First-principles data

| formula | system | functional | remark | result |
|---|---|---|---|---|
| the reaction HCOOH* → HCO* + OH* on Ir(211) precovered with 12.8 F per nm² | 1.09 nm² cell | harmonic transition-state theory on RPBE//rev-vdW-DF2 | the barrier may be too high, as the path starts above the reactants' lowest state; the layer rearranges into a higher form than its reference, and a lower one may exist | log10 of the forward rate coefficient in s⁻¹ at 200 °C -15.5; log10 of the forward rate coefficient in s⁻¹ at 300 °C -10.7; log10 of the forward rate coefficient in s⁻¹ at 400 °C -7.3; log10 of the reactive sticking coefficient at 300 °C, neglecting site blocking by the layer -26.5 |
| bond-breaking step H<sub>2</sub>O* → OH* + hydrogen adatom on ruthenium (0001) with a preadsorbed PF<sub>3</sub> density of 2.9 nm⁻² | 1.02 nm² of surface per periodic cell | harmonic transition-state theory on RPBE//rev-vdW-DF2 | - | log10 of the forward rate coefficient in s⁻¹ at 200 °C 2.5; log10 of the forward rate coefficient in s⁻¹ at 300 °C 4.2; log10 of the forward rate coefficient in s⁻¹ at 400 °C 5.5; log10(k<sub>rev</sub>/s⁻¹) at 300 °C, per site at unit coverages 3.1 |
| reaction Al(Me-amd)(CH3)2* → Al(CH3)2* + Me-amd* on Al/Cu-terminated θ-CuAl2(101) | Me-amd: N,N'-dimethylacetamidinate | harmonic transition-state theory on rev-vdW-DF2 | this method missed its lab check on barriers | log10 of the forward rate coefficient in s⁻¹ at 200 °C 11.6; log10 of the forward rate coefficient in s⁻¹ at 300 °C 11.8; log10 of the forward rate coefficient in s⁻¹ at 400 °C 12.0; log10(k<sub>rev</sub>/s⁻¹) at 300 °C, per site at unit coverages 12.1; log10 of the fraction of gas-phase collisions with the surface that lead to reaction at 300 °C 0.0 |
| the reaction MoO2I2* + Zn* → MoO2I* + ZnI* on Mo(110) precovered with 14.3 Zn per nm² | 1.12 nm² cell | harmonic transition-state theory on r2SCAN+rVV10//rev-vdW-DF2 | the same calculation in rev-vdW-DF2 missed its lab check on clean surfaces' barriers; an adsorbed state may be short-lived; it may split as it lands; no saddle, as the path falls straight to the products; may be too fast, as any rise to the separated fragments isn't counted | lg(k<sub>f</sub>/s⁻¹) at 200 °C, site-normalised, unit coverages 10.7; lg(k<sub>f</sub>/s⁻¹) at 300 °C, site-normalised, unit coverages 11.1; lg(k<sub>f</sub>/s⁻¹) at 400 °C, site-normalised, unit coverages 11.4 |
| the reaction CCO* → C2* + O* on Rh(211) precovered with 3.7 CHC per nm² | 1.07 nm² cell | harmonic transition-state theory on r2SCAN+rVV10//rev-vdW-DF2 | the same calculation in rev-vdW-DF2 missed its lab check on clean surfaces' barriers; the barrier may be too high, as the path starts above the reactants' lowest state; the layer rearranges into a higher form than its reference, and a lower one may exist; the slab's lower magnetic state isn't used | log10 of the forward rate coefficient in s⁻¹ at 200 °C -15.8; log10 of the forward rate coefficient in s⁻¹ at 300 °C -11.0; log10 of the forward rate coefficient in s⁻¹ at 400 °C -7.5; log10(k<sub>rev</sub>/s⁻¹) at 300 °C, per site at unit coverages -1.0 |
| the reaction Co(tmeda)Cl2* → Co(CH3N(CH2)CH2CH2N(CH3)CH3)Cl2* + H* on Si-terminated CoSi2(111) precovered with 6.1 Co per nm² | 1.49 nm² cell, tmeda: tetramethylethylenediamine | harmonic transition-state theory on RPBE//rev-vdW-DF2 | an adsorbed state may be short-lived; the barrier may be too high, as the path starts above the reactants' lowest state; may be too fast, as any rise to the separated fragments isn't counted | log10 of the forward rate coefficient in s⁻¹ at 200 °C -2.7; log10 of the forward rate coefficient in s⁻¹ at 300 °C -0.3; log10 of the forward rate coefficient in s⁻¹ at 400 °C 1.5 |
| reaction Hf(CH3O)(MeCp)(CH3)* → Hf(CH3O)(CH3)* + (MeCp)* on Hf/N-terminated HfN(100) | - | harmonic transition-state theory on RPBE//rev-vdW-DF2 | - | log10 of the forward rate coefficient in s⁻¹ at 200 °C -4.1; log10 of the forward rate coefficient in s⁻¹ at 300 °C -1.2; log10 of the forward rate coefficient in s⁻¹ at 400 °C 0.8; log10(k<sub>rev</sub>/s⁻¹) at 300 °C, per site at unit coverages 4.5 |
| reaction ZrCpCl3* → ZrCl3* + (Cp)* on Si-terminated ZrSi2(021) (axes c < a < b) | - | harmonic transition-state theory on RPBE//rev-vdW-DF2 | the reactant is unbound in this method, so this means little | log10 of the forward rate coefficient in s⁻¹ at 200 °C -2.7; log10 of the forward rate coefficient in s⁻¹ at 300 °C 0.1; log10 of the forward rate coefficient in s⁻¹ at 400 °C 2.1 |